First-principles data

* MoCuSe4 in P-1, triclinic, P-1 chemical order, 0% hetero-pairs: DFT (r2SCAN) (remark: doubtful: this method may have relaxed the cell to another structure than the given one) N(E) within ~0.4 eV of E_F 0.504 states/eV per atom
* ordered Hf0.5Zr0.5Ga in I-4m2, tetragonal: DFT (r2SCAN) N(E) within ~0.4 eV of E_F 0.539 states/eV per atom
* Ni5PdTe6Se2 in R3m, rhombohedral, P = 2 GPa: TM N(E) within ~0.4 eV of E_F 0.600 states/eV per atom
* TiCu2O4 in Fd-3m, cubic: r2SCAN+rVV10 N(E) within ~0.4 eV of E_F 0.589 states/eV per atom, near-E_F spin polarization -99.55 %, highest spin moment of any atom 0.654 Bohr magnetons
* Ti6C3S2 in C2/m, +1% biaxial strain in the (100) plane: hybrid DFT (HSE06) N(E) within ~0.4 eV of E_F 0.363 states/eV per atom, ΔE vs. the undeformed cell 2.368 meV atom⁻¹, average in-plane stress (σ_xx + σ_yy)/2 (tensile > 0) 2.926 GPa
* Ca5Ga2P4 in Cmce, at 8 GPa: DFT (r2SCAN) N(E) within ~0.4 eV of E_F 0.170 states/eV per atom
* Ti2ScB6 in P6/mmm, hexagonal: r2SCAN+rVV10 N(E) within ~0.4 eV of E_F 0.189 states/eV per atom
* AgNi8CuSn2 in P3m1: AM05 N(E) within ~0.4 eV of E_F 1.151 states/eV per atom
* Al8PtCoMo2 in R3, rhombohedral, -4.5% (10-10) biaxial strain, out-of-plane dimension fixed: DFT (r2SCAN) N(E) within ~0.4 eV of E_F 0.300 states/eV per atom, average in-plane stress (σ_xx + σ_yy)/2 (tensile > 0) -21.01 GPa
* Pb8SiC7 in P3m1, trigonal, P = 2 GPa: r2SCAN+rVV10 N(E) within ~0.4 eV of E_F 0.301 states/eV per atom
* Sc6Zr3SO2 in C2/m, +2.25% shear strain between [001] and [010]: DFT-PBEsol N(E) within ~0.4 eV of E_F 0.955 states/eV per atom, ΔE vs. the undeformed cell 1.122 meV atom⁻¹, τ 0.880 GPa
* Sc6TeO4 in C2/m, monoclinic: r2SCAN+rVV10 N(E) within ~0.4 eV of E_F 0.381 states/eV per atom